Within r²SCAN, Re in P63/mmc (in shear on (0001) along [2-1-10], other stresses relaxed) (remark: in r2SCAN the structure is unstable, or nearly so, even before it's strained) is found to have a small-strain shear modulus of 165 GPa.
cubic Al3Sc in Pm-3m, cubic (L12 structure, in shear on (110) along [001], other stresses relaxed) was studied in r²SCAN, where its small-strain shear modulus equals 87 GPa.